Compound  Space group  Functional  Remark  Lowest optical phonon at the zone centre (negative if imaginary) [cm⁻¹]
NiZnSn2  P-3m1  PBEsol  -  120.5
CoNi2Al2  Imm2, no. 44  EAM (force field)  doubtful: it relaxed to a cell whose proportions differ from the given one's by over 8%  151.8
TaNbAsP  Imm2  PET-OMat-S (machine-learned potential)  -  150.9
PbSi2Ge3  I-4m2, no. 119  PET-OMAD-S (machine-learned potential)  -  46.61
MoSeTe  R3m, no. 160  PBE+D3(BJ)  -  139.4
TlGaSSe  P3m1, no. 156  PBE+D3(BJ)  -  18.11
Hg2Zn3S4Se  R3m, no. 160  PBEsol  -  22.59
CaMgO4  P2_1/c, no. 14  MACE-MPA-0+D3(BJ) (machine-learned potential)  -  118.3
ScInN2  R-3m  PBEsol  -  133.2
Al3AsSb2  Imm2, no. 44  LDA  -  63.47
PdNiSi2  P2_1, no. 4  PET-OMat-S (machine-learned potential)  -  76.53
Hf2CO  R-3m, no. 166  PBE  -  133.4
AgAl5  P2/m, no. 10  PET-OMat-S (machine-learned potential)  -  77.10
HgZn4Se4Te  Imm2, no. 44  PBE  -  26.22
ScCoTeSe  P3m1, no. 156  PET-OMat-S (machine-learned potential)  -  84.93
CuGaPCl  R3m, no. 160  SevenNet-l3i5+D3(BJ) (machine-learned potential)  -  57.69